Calculations on NaLuSe2 (R-3m) with DFT (PBEsol) yield a density of 6.162 g/cm³, a mean distance to the nearest neighbour of 2.840 Å, a lattice constant a of 4.007 Å, a lattice constant c of 20.70 Å and a mean distance from the Lu site to its 6 nearest neighbours of 2.792 Å.
Calculations on Ba3CaFe2O9 (P-3m1) with DFT (r2SCAN) (remark: not the ground state) yield a density of 5.964 g/cm³, a mean distance to the nearest neighbour of 2.061 Å, a lattice constant a of 5.679 Å, a lattice constant c of 7.055 Å and a mean distance from Fe to its 6 nearest neighbours of 1.898 Å.
With DFT (PBEsol), we obtain for NbAuB (P-62m) a density of 12.57 g/cm³, a mean distance to the nearest neighbour of 2.371 Å, a lattice constant a of 6.147 Å, a lattice constant c of 3.641 Å and a mean distance from the Au site to its 12 nearest neighbours of 2.663 Å.
With DFT (r2SCAN), we obtain for ZrCoAs (F-43m) (+2.4% biaxial strain in the (001) plane) a density of 7.401 g/cm³, a mean distance to the nearest neighbour of 2.542 Å, a shortest distance from Zr to its first shell of neighbours of 2.542 Å, a longest distance from Zr to its first shell of neighbours of 2.542 Å and a strain normal to the (001) plane of -1.445 %.
Calculations on Mg2Sc6FeCo3 (I4mm) with DFT (r2SCAN) yield a density of 4.163 g/cm³, a mean distance to the nearest neighbour of 2.767 Å, a lattice constant a of 4.497 Å, a lattice constant c of 21.73 Å, a mean distance from Co to its 8 nearest neighbours of 2.724 Å and a mean distance from Fe to its 8 nearest neighbours of 2.716 Å.
With DFT (r2SCAN), we obtain for ordered Sc0.5Ga0.5N (P2/m) a density of 5.679 g/cm³, a mean distance to the nearest neighbour of 2.141 Å, a lattice constant a of 5.324 Å, a lattice constant b of 3.098 Å, a lattice constant c of 7.590 Å and a β of the conventional cell of 91.02 °.
As measured, LaSF (tetragonal PbFCl type, P4/nmm) has a density of 5.581 g/cm³ (X-ray density). With DFT (r2SCAN), we obtain for LaSF (P6_3/mmc) a density of 5.373 g/cm³, a mean distance to the nearest neighbour of 2.638 Å, a lattice constant a of 4.170 Å, a lattice constant c of 7.797 Å and a shortest distance from La to another atom of 2.407 Å.
With r2SCAN+D3(BJ), we obtain for SOI2 (P2_1/m) a density of 4.059 g/cm³, a mean distance to the nearest neighbour of 2.007 Å, a lattice constant a of 4.250 Å, a lattice constant b of 13.21 Å, a lattice constant c of 4.421 Å and a β of the conventional cell of 95.41 °.